First-principles data

With r2SCAN, we obtain for SrPd$_6$Al$_{12}$ intermetallic in R-3m, #166 a mean Bader charge on strontium atoms of 1.35 e, a mean Bader charge on palladium atoms of -2.88 e and a mean Bader charge on aluminum atoms of 1.33 e.
With r2SCAN, we obtain for L21 YCu$_2$In a mean Bader charge on yttrium atoms of 1.57 e, a mean Bader charge on copper atoms of -0.66 e and a mean Bader charge on indium atoms of -0.25 e.
With r²SCAN+rVV10, we obtain for barium copper aluminum selenide (BaCu$_2$AlSe$_4$) in I222, #23 a mean Bader charge on barium atoms of 1.46 e, a mean Bader charge on copper atoms of 0.43 e, a mean Bader charge on aluminum atoms of 2.23 e and a mean Bader charge on selenium atoms of -1.14 e.
Calculations on titanium palladium antimonide (Ti$_2$Pd$_9$Sb) in P4/mmm, #123 with r2SCAN yield a mean Bader charge on titanium atoms of 1.59 e, a mean Bader charge on palladium atoms of -0.41 e and a mean Bader charge on antimony atoms of 0.53 e.
Calculations on Y$_3$Al$_4$ intermetallic in Immm, #71 with r2SCAN yield a mean Bader charge on yttrium atoms of 1.37 e and a mean Bader charge on aluminum atoms of -1.03 e.
With r2SCAN, we obtain for Sr$_2$AgIn$_3$Al$_4$ intermetallic in P-4m2, #115 a mean Bader charge on strontium atoms of 1.37 e, a mean Bader charge on silver atoms of -1.02 e, a mean Bader charge on indium atoms of -1.23 e and a mean Bader charge on aluminum atoms of 0.49 e.
Calculations on NiV2(PO4)3 in P-1 with r²SCAN+U yield a mean Bader charge on nickel atoms of 1.46 e, a mean Bader charge on vanadium atoms of 2.20 e, a mean Bader charge on phosphorus atoms of 3.90 e and a mean Bader charge on oxygen atoms of -1.46 e.
Calculations on strontium silver germanide (SrAg$_4$Ge$_2$) in Cmmm, #65 with r2SCAN yield a mean Bader charge on strontium atoms of 1.41 e, a mean Bader charge on silver atoms of -0.15 e and a mean Bader charge on germanium atoms of -0.40 e.
Calculations on HfNiRhPd intermetallic in Pmmm, #47 with r2SCAN yield a mean Bader charge on hafnium atoms of 1.75 e, a mean Bader charge on nickel atoms of -0.23 e, a mean Bader charge on rhodium atoms of -0.79 e and a mean Bader charge on palladium atoms of -0.72 e.
Calculations on NbCoNi intermetallic in Cmcm, #63 with r2SCAN yield a mean Bader charge on niobium atoms of 1.04 e, a mean Bader charge on cobalt atoms of -0.54 e and a mean Bader charge on nickel atoms of -0.51 e.
With r2SCAN, we obtain for YCuSn intermetallic in P6$_3$/mmc, #194 a mean Bader charge on yttrium atoms of 1.67 e, a mean Bader charge on copper atoms of -0.57 e and a mean Bader charge on tin atoms of -1.11 e.
Calculations on Hf2NbFe5B2 in P4/mbm with r2SCAN yield a mean Bader charge on hafnium atoms of 1.61 e, a mean Bader charge on niobium atoms of 0.90 e, a mean Bader charge on iron atoms of -0.51 e and a mean Bader charge on boron atoms of -0.79 e.
Calculations on Ag$_4$Zn intermetallic in Immm, #71 with r2SCAN yield a mean Bader charge on silver atoms of -0.07 e and a mean Bader charge on zinc atoms of 0.29 e.
Calculations on Mn3GaN in Pm-3m with r2SCAN yield a mean Bader charge on manganese atoms of 0.77 e, a mean Bader charge on gallium atoms of -0.64 e and a mean Bader charge on nitrogen atoms of -1.67 e.
Calculations on LaMg$_4$Ir$_2$ intermetallic in P4$_2$/mnm, #136 with r2SCAN yield a mean Bader charge on lanthanum atoms of 1.47 e, a mean Bader charge on magnesium atoms of 1.42 e and a mean Bader charge on iridium atoms of -3.57 e.
Calculations on Y$_2$CuIn intermetallic in Fm-3m, #225 with r2SCAN yield a mean Bader charge on yttrium atoms of 1.53 e, a mean Bader charge on copper atoms of -1.22 e and a mean Bader charge on indium atoms of -1.84 e.
With r2SCAN, we obtain for Sr2PdAl3 in P63/mmc a mean Bader charge on strontium atoms of 1.24 e, a mean Bader charge on palladium atoms of -2.01 e and a mean Bader charge on aluminum atoms of -0.15 e.
With r2SCAN, we obtain for Mg$_2$Zn$_4$Ga$_3$ intermetallic in P-1, #2 a mean Bader charge on magnesium atoms of 1.58 e, a mean Bader charge on zinc atoms of -0.37 e and a mean Bader charge on gallium atoms of -0.56 e.
With r2SCAN, we obtain for VW$_2$Ir$_9$ intermetallic in P4/mmm, #123 a mean Bader charge on vanadium atoms of 1.38 e, a mean Bader charge on tungsten atoms of 1.36 e and a mean Bader charge on iridium atoms of -0.45 e.
With r2SCAN, we obtain for lanthanum yttrium niobium nitride (La$_3$Y$_2$NbN$_6$) in C2/m, #12 a mean Bader charge on lanthanum atoms of 1.60 e, a mean Bader charge on yttrium atoms of 1.93 e, a mean Bader charge on niobium atoms of 2.26 e and a mean Bader charge on nitrogen atoms of -1.82 e.
Calculations on MnPd$_4$Pt intermetallic in P2/m, #10 with r2SCAN yield a mean Bader charge on manganese atoms of 0.96 e, a mean Bader charge on palladium atoms of -0.11 e and a mean Bader charge on platinum atoms of -0.52 e.
Calculations on PtNiLaSb2 in P4/nmm with r2SCAN yield a mean Bader charge on lanthanum atoms of 1.59 e, a mean Bader charge on nickel atoms of -0.43 e, a mean Bader charge on platinum atoms of -0.99 e and a mean Bader charge on antimony atoms of -0.09 e.
Calculations on cesium selenide (Cs$_2$Se$_5$) in C2/m, #12 with r²SCAN+rVV10 yield a mean Bader charge on cesium atoms of 0.79 e and a mean Bader charge on selenium atoms of -0.32 e.
With r2SCAN, we obtain for Mg$_{14}$MnZn intermetallic in Amm2, #38 a mean Bader charge on manganese atoms of -3.39 e and a mean Bader charge on zinc atoms of -2.75 e.